formula & case & functional & Zr Bader charge q (ground state) [e] & change in Zr Bader charge relative to the perfect crystal [e] \\
\hline
monoclinic ZrO2 & Ga–vacancy defect pair (GaZr–VO), charge -1, on the O site with 3 Zr at 2.05 to 2.16 Å, atom: Zr with 6 O at 2.00 to 2.26 Å, 2.2 Å from the defect & r2SCAN & 2.57 & -0.10 \\